{"formula": "pristine Rh(111) slab", "case": "band of the umbrella of CH3 bonded to two Rh (one mode per cell) at the reacting site before the step Me* + H* → CH4 (earlier: CH4 dissociates at a bond to H), cell covering 1.0 square nanometres", "xc": "r2SCAN+rVV10", "remark": "not checked against measurements", "IR intensity per cell with the field normal to the surface [km/mol]": 3.2}
{"formula": "exchange reaction TaH2Br3(g) + BH3(g) → TaH3Br2(g) + BH2Br(g)", "xc": "ωB97X-D3(BJ)", "entropy of reaction at 298 K and 1 bar [J/(mol K)]": 27.5, "zero-point vibrational energy contribution to the heat of reaction [kJ mol⁻¹]": -1.7}
{"formula": "Si0.5Ge0.5(100) surface with OH bound to the Si atom and H to the Ge atom of each dimer, on alternating sides of the row", "case": "Si atom (in Cl5Si2; bonded to 2 Cl and Si, and to O of the surface) of the adsorbed product of the step O-H* + Si2Cl6 → O-Si(SiCl3)Cl2* + HCl (SiCl3 = trichlorosilyl), surface coverage 0.82 nm⁻²", "xc": "r2SCAN ΔSCF on r2SCAN+rVV10 geometries", "remark": "its lab check passed, but had no case like this; one random arrangement of the alloy; the product may have lower forms", "Si 2p3/2 BE (vs. E_vac of the adsorbate-free surface, one-point calibration to experiment) [eV]": 107.33, "Si 2p3/2 binding energy shift relative to the substrate peak [eV]": 3.69, "initial-state term of ΔE_B(Si 2p3/2) relative to the substrate line [eV]": 2.18, "ΔBE_final(Si 2p3/2) vs. substrate peak [eV]": 1.51}
{"formula": "C", "sg": "Fd-3m", "case": "Na on C's site, charge +1, 2 unpaired electrons", "xc": "r2SCAN + T-matrix", "remark": "not checked against measurements; leaves out scattering by the defect's spin or reorientation; rough, as its spin state depends on the k-points", "lowest resonance frequency of phonon scattering from scattering phase shifts, sharp and broad resonances alike [THz]": 6.2}
{"formula": "bare (0001) surface of α-Al2O3", "case": "reaction Al* + 3 HCl(g) + en(g) → Al vacancy holding 3 H + AlCl3(en)(g) (en = ethylenediamine) at a top Al atom (originally bonded to 3 O), simulation cell with a 1.37 nm² cross-section parallel to the surface", "xc": "HSE06-D3(BJ)//r2SCAN+rVV10", "remark": "not checked against measurements", "overall reaction energy per atom removed [eV]": -3.25}
{"formula": "amorphous In-Ga-Zn oxide (In:Ga:Zn = 2:1:2)", "case": "O atom (neighbours Ga at 1.81 Å (which has 4 O), Zn at 2.06 Å (3 O), In at 2.44 Å (6 O), In at 2.44 Å (6 O); 3.13 Å from the defect) at an O vacancy with one H 2.1 Å away (charge -1; as H on metal; the missing O was bonded to 3 In and 1 Zn; the metals nearest to the vacant site are Zn at 1.7 Å, In at 1.7 Å, In at 2.1 Å, In at 2.6 Å and Zn at 3.6 Å)", "xc": "HSE06 on r2SCAN geometries", "remark": "such values missed their lab check; a learned potential made the glass; it may ionize in a larger cell; metals trap two of the electrons, and in HSE06 such forms are almost never as stable as charge +1", "¹⁷O NMR quadrupolar coupling parameter C_Q [MHz]": -3.20, "EFG asymmetry parameter η": 0.49}
{"formula": "amorphous In-Ga-Zn oxide (In:Ga:Zn = 1:4:1)", "case": "O atom (of a hydroxyl; neighbours Ga at 1.90 Å (which has 4 O), Ga at 2.05 Å (5 O); H at 0.984 Å; 0.98 Å from the defect) at interstitial H (charge +1; as a hydroxyl; nearest metals Ga at 2.4 Å, Ga at 2.4 Å, Ga at 2.8 Å, Zn at 3.0 Å and Ga at 3.1 Å)", "xc": "HSE06 on r2SCAN geometries", "remark": "such values missed their lab check; a learned potential made the glass", "¹⁷O NMR quadrupolar coupling parameter C_Q [MHz]": -5.60, "EFG asymmetry parameter η": 0.73}
{"formula": "Ru6 cluster adsorbed on monolayer MoTe2", "case": "most stable structure located, not reacted with the substrate", "xc": "r2SCAN+rVV10", "remark": "this method missed its lab check; rests on an intact structure that is metastable against reacting with the surface; its magnetic state differs between methods", "energy per metal atom referenced to the bulk phase of the metal [eV]": 2.63, "binding energy per atom relative to free atoms (positive = bound) [eV]": 4.04, "ΔE of fission into supported clusters of size 4 and 2 [eV]": 3.24, "ΔE of fission into supported clusters of size 3 and 3 [eV]": 3.87}
{"formula": "unmodified anatase TiO2(001)", "case": "etch step *TiCl + HCl(g) → *TiCl-Cl + H (on 1 O) (HCl splitting its H-Cl bond; once the site has reacted with 1 HCl), simulation cell with a 1.28 nm² cross-section parallel to the surface", "xc": "rev-vdW-DF2//r2SCAN+rVV10", "remark": "not checked against measurements; a barrierless path may exist; a higher saddle may lie on the way; other bonds change too; the product isn't quite the equation's; the saddle covers only a later part of the step; the saddle covers only part of the step; the surface is metastable, as it has a lower form", "activation barrier in the reverse direction [eV]": 0.65}
{"formula": "Ti–O bond cleavage in TiF3-OTi(OH)3 (a cluster model of TiO2) by HF2⁻ in aqueous solution", "case": "pathway with the entering group first bound to the metal, at 1 M etchant with 3 more explicit waters", "xc": "ωB97M-V/SMD//B3LYP-D4", "remark": "this method missed its lab check; includes the metal's uptake of water; the metal may hold too few waters; forms with a further bridge, which can be much lower, were left out", "Gibbs energy change ΔG for forming the prereaction complex from the separated reactants at 25 °C [kJ mol⁻¹]": -46.4, "first transition-state free energy with respect to infinitely separated reactants (titanium–fluorine bond formation and hydrogen transfer, 25 °C) [kJ mol⁻¹]": -24.1, "Gibbs free energy of the first intermediate (bond intact, new non-water ligand on the metal) relative to the separated reactants at 25 °C [kJ mol⁻¹]": -77.9, "G_rel of the second TS (H transfer and Ti–F bond formation, 25 °C, zero at the isolated reactants) [kJ mol⁻¹]": -39.6, "Gibbs energy of the 2nd intermediate with respect to the infinitely separated reactants at 25 °C (bond retained, new group other than water coordinated to the metal) [kJ mol⁻¹]": -104.2}
{"formula": "wurtzite ZnO", "sg": "P63mc", "case": "F on O's site next to a vacancy of Zn, net spin 1 μB at charge 0 and 0 μB at charge -1", "xc": "DD-r2SCAN", "remark": "such values missed their lab check", "relaxation energy in charge state 0, from the equilibrium geometry of charge state -1 [eV]": 0.74, "electron–phonon coupling strength (Huang–Rhys factor) in charge state 0, from the geometry of charge state -1": 23, "ħΩ (charge 0, 0/-1 configuration coordinate) [meV]": 26, "relaxation energy in charge state -1, from the equilibrium geometry of charge state 0 [eV]": 0.98, "electron–phonon coupling strength (Huang–Rhys factor) in charge state -1, from the geometry of charge state 0": 27, "ħΩ (charge -1, 0/-1 configuration coordinate) [meV]": 32}
{"formula": "the gas-phase reaction RuCp2 + Si(NH2)(OSiH3)3 → Ru(NH2)Cp + Si(OSiH3)3(cyclo[CHCHCHCHCH])", "case": "second reactant: a molecular model of an amino group on oxide; surface modeled: silicon oxynitride", "xc": "ωB97X-D3(BJ)", "remark": "another of the model's groups binds in the highest saddle, which may lie too low", "TS entropy at 298 K and 1 bar relative to separated reactants (singlet pathway, step 2 of 2) [J/(mol K)]": -243.3, "ZPE contribution to ΔH‡ referenced to infinitely separated reactants (singlet channel, step 2 of 2) [kJ mol⁻¹]": 10.3}
{"formula": "amorphous ZrO2", "case": "reaction Zr-O + CH3OH → Zr-OCH3 + H-O of one molecule with one Zr-O bond, at one 2.18 Å bond picked for a low product, with the attacked Zr bonded to 6 O, and the leaving O to 4 Zr at angles of 100°, 103° and 106° to the bond", "xc": "PBE0-D3(BJ) on r2SCAN+rVV10 geometries", "remark": "a learned potential made the glass", "calculated E_g (Γ point, unreacted cell without the molecule) [eV]": 6.01, "calculated Γ–Γ gap of the periodic cell at the reactant-complex geometry [eV]": 5.98}
{"formula": "baddeleyite-type HfO2", "case": "Hf-site Lu complexed with an interstitial Cu atom, charge -1, spin 1/2, about C1 symmetry, nucleus: Lu with 7 O at 2.20 to 2.31 Å and 1 Cu at 2.64 Å, part of the defect, 2.64 Å from the atom with the most spin", "xc": "PBEsol on HSE06 geometries", "remark": "this charge is never the stable one; the isotropic part lacks core polarization", "¹⁷⁵Lu isotropic hyperfine coupling constant A_iso [MHz]": 0.23, "anisotropic ¹⁷⁵Lu hyperfine constant b (A∥ = a + 2b) [MHz]": -0.30}
{"formula": "bare Ge(100), with buckled dimers (p(2×2))", "case": "Pt atom (in C8H13Pt; bonded to 7 C, and to Ge of the surface) of reacted Pt(MeCp)Me3 (split into C8H13Pt (on Ge) and CH3 (on Ge)), coverage 0.78 per nm²", "xc": "r2SCAN+rVV10", "remark": "other products may be lower", "Pt-C bond length (min) [angstrom]": 2.07, "max. Pt-C bond distance [angstrom]": 2.40, "interatomic distance of the Pt-Ge bond (adsorbate to substrate) [angstrom]": 2.39, "height along the surface normal, measured from the adsorbate-free slab's topmost heavy atom [angstrom]": 1.9}
{"formula": "N2 adsorbed on bare Cu(100)", "case": "coverage 0.99 per nm², intact", "xc": "rev-vdW-DF2", "closest bonding distance of adsorbate N to surface Cu [angstrom]": 1.98}
{"formula": "monoclinic Ga2O3", "case": "Ga-site Pt, charge +1, on the Ga site with 6 O at 1.94 to 2.07 Å, atom: Ga with 6 O at 1.91 to 2.13 Å, 3.1 Å from the defect", "xc": "r2SCAN ΔSCF", "remark": "such values missed their lab check, which had only other elements", "Ga 2p core-level shift relative to the same site in the perfect crystal [eV]": 0.42, "Ga 2p core-level shift with respect to the site-averaged pristine bulk value [eV]": 0.37, "Ga 2p initial-state CLS vs. the equivalent site in defect-free bulk [eV]": 0.46, "screening contribution to the Ga 2p binding-energy shift with respect to the corresponding site in the pristine crystal [eV]": -0.04}
{"formula": "pristine (111) facet of Pt", "case": "ordered monolayer of the phosphonic acid C4H11O3P (R-PO(OH)2 → RPO3H* + ½ H2, R = butyl), molecules packed at 3.75 per nm², 1 to a cell", "xc": "rev-vdW-DF2", "remark": "this kind of calculation missed its lab check; such tilts were far too large", "chain tilt with respect to the substrate normal [°]": 62}
{"formula": "single Ti adatom at a densely packed step edge of W(110)", "xc": "transition-state theory on r2SCAN+rVV10", "remark": "this method missed its lab check on barriers; the slab's magnetism may be an artefact; the prefactor is assumed, and may be tenfold off", "exchange rate per path for step descent at 25 °C [s⁻¹]": 2e-19, "exchange rate per path for step descent at 100 °C [s⁻¹]": 3.8e-13, "exchange rate per path for step descent at 250 °C [s⁻¹]": 5.3e-06, "exchange rate per path for step descent at 400 °C [s⁻¹]": 0.049}
{"formula": "otherwise clean GaSb(110)", "case": "reaction C2H5* → C2H5(g) (desorption of a radical) at a surface Ga atom, a neighbouring Sb bears nothing, 1.58 nm² cell", "xc": "r2SCAN+rVV10", "remark": "not checked against measurements", "desorption energy (E_des) [eV]": 1.33}
{"formula": "freestanding GaN thin film with (0001) orientation and 7 cation layers derived from the wurtzite structure (P63mc)", "case": "2 × 2, OH⁻ and H⁺ adsorbed on the positive and negative faces respectively, 3 of each per cell, 1 In for Ga per 35 Å² cell in the outermost cation layer on the positive side", "xc": "PBEsol on r2SCAN+rVV10 geometries", "remark": "the same calculation in r2SCAN+rVV10 missed its lab check", "ΔE_seg(In) relative to the middle of the film, < 0 if favorable [eV per In]": -1.225}
{"formula": "Re atom inserted into amorphous TaC", "case": "relaxation started from the biggest holes in the network, averaged over sites", "xc": "r²SCAN", "remark": "a learned potential made the glass", "Bader charge of Re at the saddle point of the lowest-barrier hop [e]": 0.19, "Bader volume of Re at the transition state of the easiest hop [Å3]": 16.9, "magnetic moment on Re at the transition state for the lowest-energy-barrier hop [Bohr magnetons]": 0, "shortest interatomic distance to Re at the saddle point of the minimum-barrier jump [angstrom]": 2.08}
{"formula": "4H-SiC", "case": "Si-site Ti complexed with a Si vacancy defect, one Si(h) and one Si(k) site, total magnetic moment 2 μB in charge state 0 and 3 μB in charge state -1, metastable configuration for charge 0", "xc": "r²SCAN", "remark": "the same atoms are lower as another defect; may be a broken-symmetry spin state; the spin is unsure; the pair isn't bound at some charges; such energies were too low in their lab check", "vertical transition energy for radiative electron capture, initial charge state 0 [eV]": 1.75, "vertical photoionization energy for electron emission from charge state -1 [eV]": 2.19, "vertical photoluminescence energy for hole capture at charge -1 [eV]": 0.42, "E_opt (vertical), hole photoionization to the valence band from charge 0 [eV]": 0.85}
{"formula": "diffusion of the pair of substitutional P and a vacancy on Al sites along the Σ3 (112)[1-10] symmetric tilt grain boundary in CsCl-type IrAl", "xc": "PBEsol", "remark": "not checked against measurements", "energy change on moving the defect from bulk IrAl to the boundary (negative if energetically favourable) [eV]": -0.73}